## rock-salt gallium(III) arsenide (Fm-3m)
GFN1-xTB (tight binding) results
Voigt–Reuss–Hill shear modulus: 22.08 GPa
modulus of elasticity (Hill average): 59.76 GPa
energy difference ΔE with respect to the zincblende phase: 213.3 meV/atom
expt.: GaAs (F-43m): Young's modulus = 117 GPa; GaAs (phase not stated): shear modulus = 46.6 GPa (isotropic average)

## InGa2As3 (Imm2), at 1 GPa
GFN1-xTB (tight binding) results
Voigt–Reuss–Hill shear modulus: 24.26 GPa
modulus of elasticity (Hill average): 64.75 GPa
Poisson's ratio (Voigt–Reuss–Hill average): 0.334
longitudinal sound speed in the polycrystalline material: 4.202 km/s
polycrystalline transverse sound velocity: 2.097 km/s
Debye temperature from elastic constants: 242.7 K

## Co3Pd3Sb2 (P4mm)
PET-OMat-S (machine-learned potential) results
Voigt–Reuss–Hill shear modulus: 49.32 GPa
modulus of elasticity (Hill average): 132.1 GPa
elastic stiffness coefficient c11: 178.8 GPa
elastic stiffness coefficient c12: 108.9 GPa
elastic stiffness coefficient c13: 112.4 GPa
elastic stiffness coefficient c33: 211.1 GPa

## potassium hexafluorostannate(IV) (P-3m1)
CHGNet 0.3.0 (machine-learned potential) results
Voigt–Reuss–Hill shear modulus: 5.74 GPa
modulus of elasticity (Hill average): 15.71 GPa
elastic stiffness coefficient c11: 35.92 GPa
elastic stiffness coefficient c12: 14.91 GPa
elastic stiffness coefficient c13: 12.30 GPa
elastic stiffness coefficient c33: 28.89 GPa

## LaAuSi (I41md)
SevenNet-0 (machine-learned potential) results
Voigt–Reuss–Hill shear modulus: 20.75 GPa
modulus of elasticity (Hill average): 57.77 GPa
elastic stiffness coefficient c11: 113.2 GPa
elastic stiffness coefficient c12: 69.54 GPa
elastic stiffness coefficient c13: 79.15 GPa
elastic stiffness coefficient c33: 124.0 GPa

## HfZr2TiN4 (Pmm2)
PET-MAD-S 1.6 (machine-learned potential) results
Voigt–Reuss–Hill shear modulus: 170.4 GPa
modulus of elasticity (Hill average): 412.7 GPa
Poisson's ratio (Voigt–Reuss–Hill average): 0.211
longitudinal sound speed in the polycrystalline material: 7.381 km/s
polycrystalline transverse sound velocity: 4.469 km/s
Debye temperature from elastic constants: 655.2 K

## Hg4S3Se (P3m1), lattice fixed to that of Cd4S3Se
SevenNet-l3i5 (machine-learned potential) results
Voigt–Reuss–Hill shear modulus: 11.38 GPa
modulus of elasticity (Hill average): 31.93 GPa
elastic stiffness coefficient c11: 70.43 GPa
elastic stiffness coefficient c12: 50.01 GPa
elastic stiffness coefficient c13: 42.30 GPa
elastic stiffness coefficient c33: 79.78 GPa

## B3 magnesia
DFT-PBEsol results
Voigt–Reuss–Hill shear modulus: 46.23 GPa
modulus of elasticity (Hill average): 123.1 GPa
elastic stiffness coefficient c11: 147.8 GPa
elastic stiffness coefficient c12: 108.8 GPa
elastic stiffness coefficient c44: 81.34 GPa
expt.: MgO (cubic, Fm-3m): shear modulus = 130.3 GPa, Young's modulus = 320 GPa